First-principles data

[r2SCAN+rVV10//rev-vdW-DF2] SiFI* → SiF* + I* on the Si-terminated TaSi2(10-12) surface (remark: the same calculation in rev-vdW-DF2 missed its lab check): forward activation barrier from the adsorbed reactant = 0.10 eV
[LAK on r2SCAN geometries] amorphous indium zinc oxide with an atomic In:Zn ratio of 1:1, In atom (with a share of the trapped electrons; neighbours O at 2.08, 2.15, 2.26 and 2.31 Å; nearest metal In at 2.87 Å; 2.76 Å from the defect) at interstitial H (charge -1; as a hydroxyl; nearest metals Zn at 2.5 Å, Zn at 2.6 Å, Zn at 2.7 Å, In at 2.8 Å and Zn at 3.0 Å) (remark: such values missed their lab check, which had only other elements; a learned potential made the glass; it may ionize in a larger cell; metals trap two of the electrons, and in HSE06 such forms are almost never as stable as charge +1; includes a lasting rearrangement of the glass): quadrupole coupling constant C_Q of ¹¹⁵In = 186 MHz, EFG tensor asymmetry = 0.79
[HSE06 on r2SCAN geometries] amorphous In-Ga-Zn oxide (In:Ga:Zn = 1:3:2), Ga atom (neighbours O at 1.87, 1.88 and 1.89 Å; H at 1.56 Å; nearest metal Ga at 2.97 Å; 1.56 Å from the defect) at an O vacancy holding two H (charge +1; as two H on metals; the missing O was bonded to 1 In, 1 Ga and 2 Zn; nearest metals Ga at 1.7 Å, Zn at 1.9 Å, Zn at 2.3 Å, In at 2.8 Å and Zn at 3.5 Å) (remark: a learned potential made the glass; this form is never the stable one in HSE06): integrated s spin density within the atom's PAW sphere = 0.004 electrons, p-orbital spin population in the atom's PAW sphere = 0.006 electrons, d contribution to the atomic spin moment inside the PAW sphere = 0.002 electrons
[RPBE//rev-vdW-DF2] orthorhombic PtF4 (space group Fdd2) (remark: not checked against measurements; has imaginary modes): Gibbs free energy of formation at 200 °C from solid Pt and F2 gas at 1 bar (harmonic approximation) = -0.811 eV/atom, Gibbs free energy of formation at 300 °C from solid Pt and F2 gas at 1 bar (harmonic approximation) = -0.746 eV/atom, Gibbs free energy of formation at 400 °C from solid Pt and F2 gas at 1 bar (harmonic approximation) = -0.682 eV/atom
[DFT-PBEsol] H-terminated Si(001)-(2×1), band of the rock of SiH2 bonded to two Si (the higher in wavenumber of 2 such; one mode per cell) at the reacting site before the step H* + H* → H2(g) (with both atoms from the first of two neighbouring top atoms that aren't dimerised (SiH-H and SiH-H); each site atom also has an outer H), 2.4 nm² cell (remark: less sure, as it couples to atoms that were held): band position (harmonic approximation) = 391 cm-1
[PBEsol ΔSCF on r2SCAN+rVV10 geometries] a-SiO2 with OH coverage of 4.1 nm⁻², Si atom (in C6H14NSi; bonded to N and 2 C, and to O of the surface) of the adsorbed product of the step O-H* + SiMe3(NC4H8) → O-SiMe2(NC4H8)* + CH4, coverage 0.69 per nm² (remark: its lab check passed, but had no case like this; one small patch, and a learned potential made the glass; the surface is metastable, as it has a lower form; the product may have lower forms): Si 2p3/2 BE (vs. E_vac of the adsorbate-free surface, one-point calibration to experiment) = 106.93 eV, Si 2p3/2 BE shift from the substrate signal = -1.65 eV
[DFT-PBEsol] titanium-doped wurtzite ZnO (2.08% of the cation sites) with 2.08% compensating cation vacancies, stress-free, one quasi-random Zn46TiO48 cell, uniform polarization reversal through the layered hexagonal structure (remark: the same calculation in r2SCAN+rVV10 missed its lab check; real films switch at far lower fields): intrinsic coercive field from the maximum slope of the switching path, forward = 16.5 MV/cm, Ec,int from the path's maximum slope, backward direction = 17.0 MV/cm
[r2SCAN+rVV10] (110) MgF2, ligand transfer F* + SiHCl(CH3)2 → Cl* + SiHF(CH3)2, which hands Cl to a top Mg atom (originally bonded to 5 F), 1.58 nm² cell: Bader charge of the reacting F atom in the activated complex = -0.90 e, Bader charge of the reacting Si atom in the activated complex = 2.90 e, Bader charge of the reacting Cl atom in the activated complex = -0.79 e
[PBEsol ΔSCF on r2SCAN geometries] monoclinic InGaZnO4 (space group P2/m), vacancy–Li defect pair (V_O–Li_Zn), Ga and Zn ordered in rows, charge +1, on the O site with 1 Zn at 1.98 Å and 3 In at 2.15 to 2.17 Å, atom: Li with 4 O at 1.91 to 1.97 Å, part of the defect (remark: such values missed their lab check, which had only other elements): Li 1s core-level shift with respect to Li_Zn in the -1 charge state = 0.58 eV
[rev-vdW-DF2] CH3NC(CH2)NCH3 adsorbed on Si-terminated CoSi2(111) precovered with 5.4 Cl per nm², 1.12 nm² cell (remark: this method missed its lab check on clean surfaces; the surface itself rearranges; the layer has a lower arrangement that the search missed): formation energy (gas-phase references: CH4, NH3, H2) = 2.78 eV, change in adsorption energy relative to the clean surface (positive = weaker binding) = -0.83 eV
[r2SCAN+rVV10] tetragonal (P42/nmc) ZrO2 with Si on 6.25% of the cation sites, stress-free, one quasi-random Zr30Si2O64 cell (remark: not checked against measurements): bulk modulus (Voigt–Reuss–Hill average) = 196 GPa, Hill shear modulus, GH = 53 GPa
[PBEsol (partly with r2SCAN force constants) + T-matrix and Boltzmann transport] 3C-SiC, Fe at an interstitial site, neutral, 2 unpaired electrons (remark: the same calculation in r2SCAN missed its lab check; leaves out scattering by the defect's spin or reorientation; may not be converged in the phonon mesh; from a small supercell, whose images affect the defect strongly; the force constants are rough): critical defect concentration for a 10% drop in κL at 300 K = 2.7e+18 cm⁻³, critical defect concentration for a 50% drop in κL at 300 K = 5e+19 cm⁻³
[r2SCAN+rVV10] a-HfO2 surface, no adsorbates, etch step Cl2(g) → Cl (on 1 Hf and 1 O) + Cl (on 1 Hf) (Cl2 breaking its Cl-Cl bond), 1.19 nm² cell (remark: one patch of a glass that a learned potential made): Cl···Cl separation in the transition state, a bond that is broken = 2.04 Å, lower bound on the imaginary frequency of the transition state = 45 cm-1
[DFT-r2SCAN] In-Ga-Zn oxide (amorphous, 2:1:1 metal atomic ratio), Ga atom (bonded to 5 O at 1.83 to 2.00 Å), defect-free, quenched sample 4 (remark: such values missed their lab check; a learned potential made the glass; the sign means little, as η is near 1): ⁷¹Ga quadrupolar coupling constant C_Q = 12.5 MHz, EFG tensor asymmetry = 0.91
[DFT-r2SCAN] Al at the Σ9 (221)[1-10] symmetric tilt grain boundary in fcc Rh, substituting for Rh 0.6 Å from the boundary plane, one solute atom per 0.87 nm² (remark: this method missed its lab check): solute segregation energy, referenced to a substitutional site in bulk Rh (negative values favour segregation) = 0.02 eV
[ωB97X-D3(BJ)] vapor-phase abstraction reaction of SiH2Cl2 with oxygen atoms producing SiHCl2 and OH: O-H distance (new bond, second product) = 0.98 Å, Mayer bond order of the second product's new oxygen–hydrogen bond = 0.99, Hirshfeld (stockholder) charge on the second product's O atom = -0.17 e
[HSE06 on r2SCAN geometries] amorphous indium zinc oxide with an atomic In:Zn ratio of 1:2, O atom (neighbours Zn at 1.93 Å (which has 4 O), Zn at 1.93 Å (3 O), Zn at 1.95 Å (4 O), Zn at 2.06 Å (4 O); 3.12 Å from the defect) at an O vacancy (charge +1; the missing O was bonded to 1 In and 2 Zn; nearest metals Zn at 1.9 Å, Zn at 1.9 Å, In at 2.1 Å, Zn at 3.3 Å and Zn at 3.4 Å) (remark: a learned potential made the glass; this form is never the stable one in HSE06): integrated s spin density within the atom's PAW sphere = 0.004 electrons, p-orbital spin population in the atom's PAW sphere = 0.046 electrons
[DFT-r2SCAN] beta-Si3N4 (space group P63/m), substitutional P impurity at the Si site, in its lowest form at each charge (remark: not checked against measurements): (+1/-1) thermodynamic transition level above the valence band edge = 3.32 eV, dε(+1/-1)/dP, referenced to the VBM = 16 meV/GPa, pressure coefficient of the depth of the (+1/-1) charge transition level below the conduction band edge = -2 meV/GPa
[PBE0-D3(BJ)//ωB97X-D3(BJ)] dissociative attachment process e + WOBr3 → Br⁻ + WOBr2 in the gas phase (remark: not checked against measurements; a ground state's spin is unsure): reaction threshold energy from thermochemistry at 0 K = -0.05 eV
[HSE06 on r2SCAN geometries] amorphous indium gallium oxide with an atomic In:Ga ratio of 1:1, O atom (of a hydroxyl; neighbours Ga at 2.13 Å (which has 5 O), In at 2.24 Å (5 O), In at 2.36 Å (6 O), In at 2.57 Å (6 O); H at 1.011 Å; 1.01 Å from the defect) at interstitial H (charge -1; as a hydroxyl; nearest metals Ga at 2.5 Å, In at 2.6 Å, In at 2.8 Å, In at 2.9 Å and In at 3.0 Å) (remark: such values missed their lab check; a learned potential made the glass; metals trap two of the electrons, and in HSE06 such forms are almost never as stable as charge +1; includes a lasting rearrangement of the glass): ¹⁷O NMR quadrupolar coupling parameter C_Q = -4.14 MHz, EFG tensor asymmetry = 0.64
[RPBE//r2SCAN+rVV10] bare MgO(100) surface, reaction MgCl2* + NH3(g) → MgCl2(NH3)* at a top Mg atom (originally bonded to 5 O), 1.41 nm² cell (remark: not checked against measurements; a state may be metastable): reaction energy of the ligand's uptake = -0.33 eV
[rev-vdW-DF2//r2SCAN+rVV10] bare tungsten(110), reaction Hf(NMe2)4 → C8H23HfN4* + H* (by C-H scission; Hf(NMe2)4 = tetrakis(dimethylamido)hafnium) at a full inhibitor layer of aniline (bound by aniline → C6H6N* + ½ H2; 2.0 per nm²), 1.48 nm² cell (remark: not checked against measurements): saddle-point energy relative to the isolated reactants = -0.27 eV, ΔETS, inhibited minus uninhibited surface, each at its best site = 2.77 eV, energy change of reaction from isolated reactants to adsorbed products = -1.14 eV
[rev-vdW-DF2] the reaction iPr-amd* + CH3OH* → HiPr-amd* + CH3O* on Co(0001), HiPr-amd: N,N'-diisopropylacetamidine, iPr-amd: N,N'-diisopropylacetamidinate: stretched O-H bond length in the TS geometry (bond breaking) = 1.18 Å, N-H bond length in the transition state (forming bond) = 1.31 Å, TS imaginary mode frequency with a frozen slab (absolute value) = 689 cm-1, q_Bader(ads) at the TS = -0.69 e, ΔE_ZPE‡ for the forward reaction = -0.14 eV
[PBE0-D3(BJ)//ωB97X-D3(BJ)] unimolecular decomposition of IrOCl3(g) to IrCl3(g) and O(g) (remark: not checked against measurements): dissociation energy at 0 K = 3.76 eV
[B2GP-PLYP-D3(BJ)//ωB97X-D3(BJ)] unimolecular decomposition of CoOI2(g) to CoI2(g) and O(g) (remark: not checked against measurements; a ground state's spin is unsure): dissociation energy at 0 K = 2.13 eV
[r2SCAN+rVV10] h-BN-like bulk Al0.67Sc0.33N (layers kept flat) with 4.17% cation-site Mg and 4.17% anion-site O substitution, stress-free, one quasi-random Al30Sc16Mg2N46O2 cell: ECN of N = 4.5, average first-shell bond length of N = 2.013 Å, ECN of O = 4.2, average first-shell bond length of O = 2.050 Å
[PBEsol + Boltzmann transport with a constant mean free path] Ca5Ge3 (space group I4/mcm), r2SCAN structure (remark: not checked against measurements; the structure isn't fully relaxed): orbital contribution to the transverse MR ratio (3-axis avg., B·λ = 100 T·nm) = 2.8 %, orbital contribution to the transverse MR ratio (3-axis avg., B·λ = 1000 T·nm) = 93 %, longitudinal orbital magnetoresistance Δρ/ρ at Bℓ = 100 T nm, averaged over three axes = 0.87 %, longitudinal orbital magnetoresistance Δρ/ρ at Bℓ = 1000 T nm, averaged over three axes = 10 %
[r2SCAN+rVV10//rev-vdW-DF2] [CH3][N]1[SiH]2[N]([CH3])[C]12[CH3] adsorbed on Ir(111) (remark: the same calculation in rev-vdW-DF2 missed its lab check; a pose with a barely broken bond is lower; some starts fell apart, so it may be short-lived): E_ads (negative if bound) = -4.61 eV, ΔE_form (ref. CH4(g), NH3(g), SiH4(g), H2(g)) = 1.60 eV
[scalar-relativistic LDA] an isolated pair of neutral Mg and In atoms, lowest electronic state found, head-on collision, by centre-of-mass energy (remark: not checked against measurements): closest-approach distance at 1 eV = 2.131 Å, closest-approach distance at 3 eV = 1.922 Å, closest-approach distance at 10 eV = 1.595 Å, closest-approach distance at 30 eV = 1.288 Å, closest-approach distance at 100 eV = 1.003 Å, closest-approach distance at 300 eV = 0.761 Å
[r2SCAN + Kubo-Greenwood on PBEsol geometries] orthorhombic HfAl (space group Cmcm), site-exchange disorder, long-range order parameter 0.00, where 1 is ordered and 0 random, atoms at rest, averaged over directions (remark: not checked against measurements; the lattice partly rebuilt itself on relaxing; a cell changed shape, which a film might not allow): residual electrical resistivity = 187 μΩ-cm
[PBEsol + Boltzmann transport] Si-terminated C54 TiSi2(010) with one adsorbed N atom per cell, cut with its top layer 0.72 Å above the next (Ti) layer, 163 Å² surface cell, with a the shortest axis and c the longest (remark: the same calculation in r2SCAN missed its lab check on pure metals; the bare face reconstructs in this cell): complement of the specularity parameter, 1 - p (0 for specular scattering) = 0.650, current-direction-averaged slope of film resistivity versus inverse thickness per surface, thick-film limit = 12.60 μΩ cm nm, surface-scattering contribution to the resistivity–thickness product per surface, thick-film limit, current along [100] = 11.04 μΩ cm nm, surface-scattering contribution to the resistivity–thickness product per surface, thick-film limit, current along [001] = 14.23 μΩ cm nm, σ_diff per defect = 37.2 Å², resistivity-thickness product increment from surface defects, per unit areal density (1 nm⁻²), referenced to the clean surface = 7.21 μΩ cm nm
[DFT-r2SCAN] C solute at the Σ9(221)[1-10] STGB in bcc Mo, one solute atom per 0.89 nm² (remark: only its sign was checked against measurements): effect of solute on work of separation, per solute atom, Rice-Wang (positive = cohesion-enhancing, negative = embrittling), without solute rearrangement to other surface sites = 0.61 eV, change in ideal work of separation per area, solute remaining where cleavage leaves it = 0.11 J/m2